First-principles data

compound  space group  method  result
CdF8Na2Tl  Pmmm, no. 47  DFT-r2SCAN  per-atom electron population of the occupied Tl(6s) states 0.6; centre of gravity of the occupied Tl 6s states with respect to the Fermi energy -4.60 eV; per-atom electron population of the occupied Tl(6p) states 0.5; centre of gravity of the occupied Tl 6p states with respect to the Fermi energy -2.50 eV; per-atom electron population of the occupied Cd(4d) states 9.9; centre of gravity of the occupied Cd 4d states with respect to the Fermi energy -4.95 eV
AlCrV6  Pm-3, no. 200  DFT-r2SCAN  per-atom electron population of the occupied V(3d) states 4.0; centre of gravity of the occupied V 3d states with respect to the Fermi energy -1.40 eV; per-atom electron population of the occupied Cr(3d) states 5.1; centre of gravity of the occupied Cr 3d states with respect to the Fermi energy -1.74 eV; per-atom electron population of the occupied Al(3p) states 2.6; centre of gravity of the occupied Al 3p states with respect to the Fermi energy -2.66 eV
Cs8Ta6O19  I4/m  DFT-r2SCAN  per-atom electron population of the occupied Cs(5p) states 5.9; occupied Cs 5p band center relative to the valence band maximum -7.04 eV; per-atom electron population of the occupied Ta(5d) states 2.4; occupied Ta 5d band center relative to the valence band maximum -3.07 eV; per-atom electron population of the occupied O(2p) states 5.0; occupied O 2p band center relative to the valence band maximum -1.84 eV
C18H22CuN4O6  P-1, no. 2  r2SCAN+rVV10  per-atom electron population of the occupied N(2p) states 3.7; occupied N 2p band center relative to the valence band maximum -5.85 eV; per-atom electron population of the occupied H(1s) states 0.6; occupied H 1s band center relative to the valence band maximum -5.95 eV; per-atom electron population of the occupied Cu(3d) states 9.3; occupied Cu 3d band center relative to the valence band maximum -2.27 eV
La3Pt2Ru  P4/mmm, no. 123  DFT-r2SCAN  per-atom electron population of the occupied La(5d) states 2.1; centre of gravity of the occupied La 5d states with respect to the Fermi energy -2.75 eV; per-atom electron population of the occupied La(4f) states 0.2; centre of gravity of the occupied La 4f states with respect to the Fermi energy -2.18 eV; per-atom electron population of the occupied Ru(4d) states 7.4; centre of gravity of the occupied Ru 4d states with respect to the Fermi energy -1.66 eV
GeLa2Si  Amm2, no. 38  DFT-r2SCAN  per-atom electron population of the occupied Ge(4p) states 2.8; centre of gravity of the occupied Ge 4p states with respect to the Fermi energy -2.35 eV; per-atom electron population of the occupied Si(3p) states 2.8; centre of gravity of the occupied Si 3p states with respect to the Fermi energy -2.41 eV
Ba6BiGa2  Immm, no. 71  DFT-r2SCAN  per-atom electron population of the occupied Bi(6s) states 1.9; centre of gravity of the occupied Bi 6s states with respect to the Fermi energy -10.38 eV; per-atom electron population of the occupied Bi(6p) states 4.8; centre of gravity of the occupied Bi 6p states with respect to the Fermi energy -1.94 eV
GaNi2Y2  C2/c, no. 15  DFT-r2SCAN  per-atom electron population of the occupied Y(4d) states 2.1; centre of gravity of the occupied Y 4d states with respect to the Fermi energy -2.22 eV; per-atom electron population of the occupied Ni(3d) states 8.9; centre of gravity of the occupied Ni 3d states with respect to the Fermi energy -2.01 eV; per-atom electron population of the occupied Ga(4s) states 1.2; centre of gravity of the occupied Ga 4s states with respect to the Fermi energy -6.89 eV
BiO3Pt  P21/m, no. 11  DFT-r2SCAN  per-atom electron population of the occupied Bi(6s) states 1.8; occupied Bi 6s band center relative to the valence band maximum -9.46 eV; per-atom electron population of the occupied Bi(6p) states 1.4; occupied Bi 6p band center relative to the valence band maximum -4.74 eV; per-atom electron population of the occupied Pt(5d) states 8.0; occupied Pt 5d band center relative to the valence band maximum -3.43 eV
Ba4Fe3MoO12  P4/mmm, no. 123  r2SCAN+U  per-atom electron population of the occupied O(2p) states 5.1; occupied O 2p band center relative to the valence band maximum -2.40 eV
AlCFeV  P-3m1, no. 164  DFT-r2SCAN  per-atom electron population of the occupied V(3d) states 3.9; centre of gravity of the occupied V 3d states with respect to the Fermi energy -2.69 eV; per-atom electron population of the occupied Fe(3d) states 6.7; centre of gravity of the occupied Fe 3d states with respect to the Fermi energy -3.09 eV; per-atom electron population of the occupied Al(3p) states 2.3; centre of gravity of the occupied Al 3p states with respect to the Fermi energy -3.97 eV
LaSi3Y  Cmcm, no. 63  DFT-r2SCAN  per-atom electron population of the occupied La(5d) states 2.3; centre of gravity of the occupied La 5d states with respect to the Fermi energy -2.63 eV; per-atom electron population of the occupied La(4f) states 0.2; centre of gravity of the occupied La 4f states with respect to the Fermi energy -1.51 eV; per-atom electron population of the occupied Y(4d) states 2.2; centre of gravity of the occupied Y 4d states with respect to the Fermi energy -2.10 eV